Computed values

Calculations on a Zr atom occupying a Ga lattice site (ZrGa) (2-fold site) in FeGa3 (space group P4_2/mnm, tetragonal) (1 in 24) with r²SCAN (remark: doubtful) yield a substitutional energy of 0.32 eV.
Calculations on a Hf atom occupying a Nb lattice site (HfNb) in anti-NiAs-type NbN (1 in 18) with MACE-MPA-0 (machine-learned potential) yield a substitutional energy of -1.31 eV.
Calculations on a Sb atom occupying a Si lattice site (SbSi) (next to 3 Ge and 1 Sn) in Si2GeSn (space group R-3m, rhombohedral) (1 in 16) with r²SCAN yield a substitutional energy of 0.52 eV.
With rev-vdW-DF2, we obtain for a Ca atom occupying a Sr lattice site (CaSr) (15-fold site) in Sr3PtSn3 (space group P-1, triclinic) (1 in 12) a substitutional energy of 0.04 eV.
With PBEsol+D3(BJ), we obtain for Bi substituting for Se (site 2 of 2) in InSbSe (space group Cm) (1 in 12) (remark: doubtful: it includes the strain energy of another functional's geometry) a substitutional energy of 1.96 eV.
Calculations on Ga substituting for Ta (site 2 of 2) in 4Hb-TaSe2 (space group P63/mmc) (1 in 12) with TM (remark: doubtful: it includes the strain energy of another functional's geometry) yield a substitutional energy of 3.13 eV.
With HSE06, we obtain for a S atom occupying a Se lattice site (SSe) (site 1 of 3) in La8Ge3Se5 (space group R-3m, rhombohedral) (1 in 10) a substitutional energy of -0.18 eV.
Calculations on a Re atom occupying a Fe lattice site (ReFe) (site 1 of 2) in Fe3O4 (space group Amm2, orthorhombic) (1 in 18) with HSE06 (remark: doubtful: it includes the strain energy of another functional's geometry) yield a substitutional energy of 1.91 eV.
Calculations on a Hf atom occupying a W lattice site (HfW) in WMn4Ru (space group F-43m, cubic) (1 in 4) with BLYP (remark: doubtful: it includes the strain energy of another functional's geometry) yield a substitutional energy of -0.62 eV.
With PET-MAD-S 1.6 (machine-learned potential), we obtain for Au substituting for Ti in TiS2 (space group I41/amd) (1 in 8) a substitutional energy of 5.45 eV.
Calculations on a Fe atom occupying a Ga lattice site (FeGa) in cubic Mo4GaSe8 (1 in 4) with r²SCAN yield a substitutional energy of 1.13 eV.
With HSE06, we obtain for Hf substituting for Zr (12-fold site) in Zr3Ni4Si4 (space group Immm) (1 in 9) a substitutional energy of 0.12 eV.
Calculations on a Ba atom occupying a Cs lattice site (BaCs) in CsCaHF2 (space group P4/mmm, tetragonal) (1 in 8) with AM05 (remark: doubtful: it includes the strain energy of another functional's geometry) yield a substitutional energy of 1.20 eV.
With PET-OMat-S (machine-learned potential), we obtain for an Ir atom occupying a Co lattice site (IrCo) (next to 6 Sc and 3 Zn) in ScCoZn (space group P31m, trigonal) (1 in 9) a substitutional energy of -1.14 eV.
With r²SCAN, we obtain for a Se atom occupying an In lattice site (SeIn) in pyrochlore-type In2Si2O7 (1 in 8) (remark: doubtful: the cell isn't fully relaxed) a substitutional energy of 5.66 eV.
With GGA-PBEsol, we obtain for a Li atom occupying a Rh lattice site (LiRh) in Ti2Rh (space group I4/mmm, tetragonal) (1 in 9) a substitutional energy of 2.26 eV.
With GGA-PBEsol, we obtain for a Sc atom occupying a La lattice site (ScLa) in CaLaFe2O6 (space group Pmn2_1, orthorhombic) (1 in 4) (remark: doubtful) a substitutional energy of 1.32 eV.
With GGA-PBEsol, we obtain for a Sn atom occupying a Cu lattice site (SnCu) in wurtz-stannite Cu2ZnSiS4 (1 in 8) a substitutional energy of 2.56 eV.
With r²SCAN, we obtain for Co on a lattice site (CoCr) (12-fold site) in Cr (space group Pm-3n, cubic) (1 in 32) a substitutional energy of 0.17 eV.
With N12, we obtain for a Br atom occupying a S lattice site (BrS) (site 1 of 4) in Cd5ZnS4Se2 (space group P1, triclinic) (1 in 8) a substitutional energy of 0.98 eV.
Calculations on Pb substituting for As in SrRh2As2 (space group I4/mmm) (1 in 10) with MS0 (remark: doubtful: it includes the strain energy of another functional's geometry) yield a substitutional energy of 1.21 eV.
With GGA-PBEsol, we obtain for a vanadium atom occupying a Nb lattice site in NbGe2 (space group P3_212, trigonal) (1 in 9) a substitutional energy of 0.68 eV.
With SevenNet-0 (machine-learned potential), we obtain for Cu substituting for Ag (site 1 of 3) in Y3Ag4InS8 (space group C2/m) (1 in 8) a substitutional energy of 0.14 eV.
With GGA-PBEsol, we obtain for Sc substituting for Pd (4-fold site) in Pd2Si (space group P31m) (1 in 18) a substitutional energy of 0.70 eV.